DFT results

* H₃Na₃Se₂Te [P3m1, no. 156]: r2SCAN+rVV10 net magnetization 0.0 μB/atom
* LaRh2Si2N [I4/mmm]: r²SCAN net magnetization 0.0 μB/atom
* Ba4Pd5Si3 [R3]: r²SCAN net magnetization 0.0 μB/atom
* K3Si3B2O10Cl [P21212]: r²SCAN net magnetization 0.0 μB/atom
* As₄Na₂SiZn₃ [Pm, no. 6]: r²SCAN net magnetization 0.0 μB/atom
* AcClF₄Pb [R3m, no. 160]: r2SCAN+rVV10 net magnetization 0.0 μB/atom
* BrHN₂Sr₄ [R-3m, no. 166]: HSE net magnetization 0.0 μB/atom
* (NO2)PF6 [C2/m]: optB86b-vdW net magnetization 0.0 μB/atom